ZrMoTe₄ (P-6m2, No. 187) was studied in LDA+SOC, where its calculated band gap equals 0.0 eV.
Within PBE, Cd2SeTe (P-6m2) (at 1.5 GPa) is found to have a calculated band gap of 0.0 eV.